YbB12 (001) surface in No. 225, 7.5 Å film by DFT (PBEsol) -> work function 5.2 eV [expt.: YbB12 (phase not stated): work function = 4.2 eV (compact sample, effective value at 1900 K, thermionic emission)]